Within PET-MAD-S 1.6 (machine-learned potential), TiTaNb2Mo4 [R-3m] is found to have an elastic constant C44 of 55.54 GPa, a Poisson's ratio (Hill average) of 0.344, a longitudinal speed of sound in a polycrystal of 4.751 km/s, a transverse speed of sound in a polycrystal of 2.315 km/s and an elastic Debye temperature of 303.0 K.

SnAlAgS₄ [I-4] was studied in MACE-MPA-0 (machine-learned potential), where its elastic constant C44 equals 23.78 GPa, its Poisson's ratio (Hill average) equals 0.292, its longitudinal speed of sound in a polycrystal equals 3.697 km/s, its transverse speed of sound in a polycrystal equals 2.004 km/s and its elastic Debye temperature equals 228.7 K.

Ga₅C₃N [P6₃mc] was studied in PET-MAD-S 1.6 (machine-learned potential), where its elastic constant C44 equals 89.10 GPa, its Poisson's ratio (Hill average) equals 0.231, its longitudinal speed of sound in a polycrystal equals 6.835 km/s, its transverse speed of sound in a polycrystal equals 4.043 km/s and its elastic Debye temperature equals 579.2 K.

BaHSI [P63mc] was studied in PET-OMAD-S (machine-learned potential), where its elastic constant C44 equals 7.11 GPa, its Poisson's ratio (Hill average) equals 0.319, its longitudinal speed of sound in a polycrystal equals 2.698 km/s, its transverse speed of sound in a polycrystal equals 1.392 km/s and its elastic Debye temperature equals 145.4 K.

NaCu3S2 [P-3m1] was studied in PET-OMAD-S (machine-learned potential), where its elastic constant C44 equals 11.76 GPa, its Poisson's ratio (Hill average) equals 0.311, its longitudinal speed of sound in a polycrystal equals 3.106 km/s, its transverse speed of sound in a polycrystal equals 1.627 km/s and its elastic Debye temperature equals 199.3 K.

Ag₄Pd₅ [I4/mmm] was studied in EAM (force field), where its elastic constant C44 equals 59.18 GPa, its Poisson's ratio (Hill average) equals 0.377, its longitudinal speed of sound in a polycrystal equals 4.175 km/s, its transverse speed of sound in a polycrystal equals 1.855 km/s and its elastic Debye temperature equals 249.4 K.

Within SevenNet-l3i5 (machine-learned potential), AgSbF₆ [R-3] is found to have an elastic constant C44 of 7.40 GPa, a Poisson's ratio (Hill average) of 0.190, a longitudinal speed of sound in a polycrystal of 1.624 km/s, a transverse speed of sound in a polycrystal of 1.005 km/s and an elastic Debye temperature of 125.5 K.

Within PET-OMAD-S (machine-learned potential), Mo₃Nb₂Zr [P4/mmm] is found to have an elastic constant C44 of 29.12 GPa, a Poisson's ratio (Hill average) of 0.390, a longitudinal speed of sound in a polycrystal of 4.965 km/s, a transverse speed of sound in a polycrystal of 2.110 km/s and an elastic Debye temperature of 277.1 K.

Au3AgZn4 [R-3m] was studied in PET-OMat-S (machine-learned potential), where its elastic constant C44 equals 15.93 GPa, its Poisson's ratio (Hill average) equals 0.416, its longitudinal speed of sound in a polycrystal equals 3.204 km/s, its transverse speed of sound in a polycrystal equals 1.213 km/s and its elastic Debye temperature equals 162.1 K.

Mn₃Ta₂Ti [P4/mmm] was studied in PET-OMat-S (machine-learned potential), where its elastic constant C44 equals 65.02 GPa, its Poisson's ratio (Hill average) equals 0.313, its longitudinal speed of sound in a polycrystal equals 5.325 km/s, its transverse speed of sound in a polycrystal equals 2.777 km/s and its elastic Debye temperature equals 383.9 K.

Within PET-MAD-S 1.6 (machine-learned potential), GaIn₃Sb₂As₂ [P3m1] is found to have an elastic constant C44 of 20.76 GPa, a Poisson's ratio (Hill average) of 0.292, a Vickers hardness (empirical estimate) of 3.600 GPa, a longitudinal speed of sound in a polycrystal of 3.824 km/s, a transverse speed of sound in a polycrystal of 2.073 km/s and an elastic Debye temperature of 221.1 K.

Cu2GeTe3 [P31m] was studied in PET-OMat-S (machine-learned potential), where its elastic constant C44 equals 12.08 GPa, its Poisson's ratio (Hill average) equals 0.392, its longitudinal speed of sound in a polycrystal equals 3.269 km/s, its transverse speed of sound in a polycrystal equals 1.376 km/s and its elastic Debye temperature equals 153.0 K.

Within PET-OMAD-S (machine-learned potential), Cu₂Pt₃W [P4/mmm] is found to have an elastic constant C44 of 115.7 GPa, a Poisson's ratio (Hill average) of 0.325, a longitudinal speed of sound in a polycrystal of 4.339 km/s, a transverse speed of sound in a polycrystal of 2.208 km/s and an elastic Debye temperature of 306.6 K.

CuPtTa [P-6m2] was studied in EAM (force field), where its elastic constant C44 equals 21.90 GPa, its Poisson's ratio (Hill average) equals 0.392, its longitudinal speed of sound in a polycrystal equals 3.567 km/s, its transverse speed of sound in a polycrystal equals 1.502 km/s and its elastic Debye temperature equals 205.1 K.

Pd3Cd2 [I4/mmm] was studied in PET-OMat-S (machine-learned potential), where its elastic constant C44 equals 68.84 GPa, its Poisson's ratio (Hill average) equals 0.355, its longitudinal speed of sound in a polycrystal equals 4.022 km/s, its transverse speed of sound in a polycrystal equals 1.909 km/s and its elastic Debye temperature equals 248.2 K.

SnBiTe3 [R-3] was studied in PET-OMat-S+D3(BJ) (machine-learned potential), where its elastic constant C44 equals 11.45 GPa and its Poisson's ratio (Hill average) equals 0.240.

Within SevenNet-l3i5+D3(BJ) (machine-learned potential), Mg₂La₄SrBaO₁₀ [I422] is found to have an elastic constant C44 of 60.00 GPa, a Poisson's ratio (Hill average) of 0.271, a longitudinal speed of sound in a polycrystal of 5.526 km/s, a transverse speed of sound in a polycrystal of 3.098 km/s and an elastic Debye temperature of 415.3 K.

Within PET-OMAD-S (machine-learned potential), NaCsSe [P-6m2] is found to have an elastic constant C44 of 6.89 GPa, a Poisson's ratio (Hill average) of 0.258, a longitudinal speed of sound in a polycrystal of 2.912 km/s, a transverse speed of sound in a polycrystal of 1.663 km/s and an elastic Debye temperature of 168.5 K.

Within PET-OMat-S (machine-learned potential), AlCu₂Sc₃ [P4/mmm] is found to have an elastic constant C44 of 61.35 GPa, a Poisson's ratio (Hill average) of 0.291, a longitudinal speed of sound in a polycrystal of 5.529 km/s, a transverse speed of sound in a polycrystal of 3.002 km/s and an elastic Debye temperature of 380.8 K.

Sr4SnS5 [I4/mmm] was studied in PET-OMAD-S (machine-learned potential), where its elastic constant C44 equals 21.18 GPa, its Poisson's ratio (Hill average) equals 0.257, its longitudinal speed of sound in a polycrystal equals 4.866 km/s, its transverse speed of sound in a polycrystal equals 2.783 km/s and its elastic Debye temperature equals 310.4 K.

AlGa₃As₂Sb₂ [P3m1] was studied in DFT-PBEsol, where its elastic constant C44 equals 27.53 GPa, its Poisson's ratio (Hill average) equals 0.265, its Vickers hardness (empirical estimate) equals 5.004 GPa, its longitudinal speed of sound in a polycrystal equals 4.504 km/s, its transverse speed of sound in a polycrystal equals 2.547 km/s and its elastic Debye temperature equals 286.2 K.

AuRuHf₂ [Fm-3m] was studied in DFT-PBEsol, where its elastic constant C44 equals 57.14 GPa and its Poisson's ratio (Hill average) equals 0.435.

Fe2CoPt2Ni [P4mm] was studied in MACE-MPA-0 (machine-learned potential), where its elastic constant C44 equals 122.7 GPa, its Poisson's ratio (Hill average) equals 0.306, its longitudinal speed of sound in a polycrystal equals 5.141 km/s, its transverse speed of sound in a polycrystal equals 2.717 km/s and its elastic Debye temperature equals 382.7 K.

In₄GeSb₂S [I-42m] was studied in DFT-PBEsol, where its elastic constant C44 equals 26.29 GPa, its Poisson's ratio (Hill average) equals 0.305, its longitudinal speed of sound in a polycrystal equals 3.653 km/s, its transverse speed of sound in a polycrystal equals 1.933 km/s and its elastic Debye temperature equals 204.8 K.

Within DFT-PBEsol, Cd₂Ti [P4/nmm] is found to have an elastic constant C44 of 27.41 GPa, a Drude plasma energy (mean over directions) of 4.935 eV, a Drude plasma energy (in the basal plane) of 5.261 eV, a Drude plasma energy (along c) of 4.208 eV, a resistivity times mean free path, ρλ (mean over directions) of 14.24 10⁻¹⁶ Ω m² and a resistivity times mean free path, ρλ (in the basal plane) of 13.05 10⁻¹⁶ Ω m².

Within MACE-MPA-0 (machine-learned potential), Al₂Pt₂LaMg [P-3m1] is found to have an elastic constant C44 of 26.98 GPa, a Poisson's ratio (Hill average) of 0.321, a longitudinal speed of sound in a polycrystal of 3.958 km/s, a transverse speed of sound in a polycrystal of 2.034 km/s and an elastic Debye temperature of 249.7 K.

Within MACE-MPA-0 (machine-learned potential), TaZn3 [P-6m2] is found to have an elastic constant C44 of 39.91 GPa, a Poisson's ratio (Hill average) of 0.397, a longitudinal speed of sound in a polycrystal of 3.519 km/s, a transverse speed of sound in a polycrystal of 1.457 km/s and an elastic Debye temperature of 195.8 K.

Within SevenNet-l3i5 (machine-learned potential), Ag3Si2 [R-3m] is found to have an elastic constant C44 of 9.20 GPa, a Poisson's ratio (Hill average) of 0.433, a longitudinal speed of sound in a polycrystal of 3.670 km/s, a transverse speed of sound in a polycrystal of 1.260 km/s and an elastic Debye temperature of 166.0 K.

Ru₂MoNb₃ [P4/mmm] was studied in DFT-PBEsol, where its elastic constant C44 equals 77.96 GPa, its Poisson's ratio (Hill average) equals 0.358, its longitudinal speed of sound in a polycrystal equals 5.875 km/s, its transverse speed of sound in a polycrystal equals 2.765 km/s and its elastic Debye temperature equals 369.6 K.

GaAg₂BaS₄ [I-42m] was studied in MACE-MPA-0 (machine-learned potential), where its elastic constant C44 equals 18.52 GPa, its Poisson's ratio (Hill average) equals 0.316, its longitudinal speed of sound in a polycrystal equals 3.932 km/s, its transverse speed of sound in a polycrystal equals 2.039 km/s and its elastic Debye temperature equals 236.9 K.

In₂AgPSe₂ [I-4m2] was studied in PET-OMat-S (machine-learned potential), where its elastic constant C44 equals 24.72 GPa, its Poisson's ratio (Hill average) equals 0.327, its longitudinal speed of sound in a polycrystal equals 3.768 km/s, its transverse speed of sound in a polycrystal equals 1.911 km/s and its elastic Debye temperature equals 209.7 K.

ScRb₃Cl₆ [R-3] was studied in PET-OMat-S (machine-learned potential), where its elastic constant C44 equals 4.29 GPa, its highest zone-centre vibration of the computed cell equals 266.8 cm⁻¹, its Poisson's ratio (Hill average) equals 0.380, its longitudinal speed of sound in a polycrystal equals 2.722 km/s, its transverse speed of sound in a polycrystal equals 1.197 km/s and its elastic Debye temperature equals 123.6 K.